Calculated properties

polycrystalline Al containing 0.11% Ca (grain size 200 nm, Σ5(310) boundaries) was studied in our DFT code (PBE) with saddles, where its Q_GB (host metal, covered boundary) equals 1.06 eV, its grain-interior solute concentration equals 0.046 at%, its E_segr equals -1.43 eV and its log₁₀(τ/h) equals 3.53. Within our DFT code (PBE) with saddles, polycrystalline Cu containing 0.3% Sn (grain size 40 nm, Σ5(310) boundaries) is found to have a Q_GB (host metal, covered boundary) of 0.891 eV, a grain-interior solute concentration of 0.018 at%, an E_segr of -0.729 eV and a log₁₀(τ/h) of 1.82. Within GGA-PBE, polycrystalline Cu containing 0.3% Sb (grain size 40 nm, Σ5(310) boundaries) is found to have a Q_GB (host metal, covered boundary) of 0.881 eV and an E_segr of -0.896 eV. Within GGA-PBE, polycrystalline Cu containing 0.15% Zr (grain size 100 nm, Σ5(310) boundaries) is found to have a Q_GB (host metal, covered boundary) of 1.36 eV and an E_segr of -1.80 eV. Within VASP (PBEsol) with Borisov's relation, polycrystalline Cu containing 0.11% Zr (grain size 200 nm, Σ5(310) boundaries) is found to have a Q_GB (host metal, covered boundary) of 1.60 eV, a grain-interior solute concentration of 0.054 at%, an E_segr of -1.75 eV and a log₁₀(τ/h) of 6.43. Within VASP (PBEsol) with Borisov's relation, polycrystalline Cu containing 0.176% Nb (grain size 60 nm, Σ5(310) boundaries) is found to have a Q_GB (host metal, covered boundary) of 1.36 eV, a grain-interior solute concentration of 0.000 at%, an E_segr of -1.38 eV and a log₁₀(τ/h) of 5.12. polycrystalline Cu containing 0.15% Nb (grain size 90 nm, Σ5(310) boundaries) was studied in VASP (PBEsol) with Borisov's relation, where its Q_GB (host metal, covered boundary) equals 1.36 eV, its grain-interior solute concentration equals 0.025 at%, its E_segr equals -1.38 eV and its log₁₀(τ/h) equals 5.26. Within VASP (PBEsol) with Borisov's relation, Cu with 0.23% Zr, 60 nm grains and Σ5(310) boundaries is found to have a Q_GB (host metal, covered boundary) of 1.60 eV, a grain-interior solute concentration of 0.042 at%, an E_segr of -1.75 eV and a log₁₀(τ/h) of 6.43. Al with 0.17% Y, 80 nm grains and Σ5(310) boundaries was studied in PBE saddle and defect formation energies, where its Q_GB (host metal, covered boundary) equals 1.05 eV.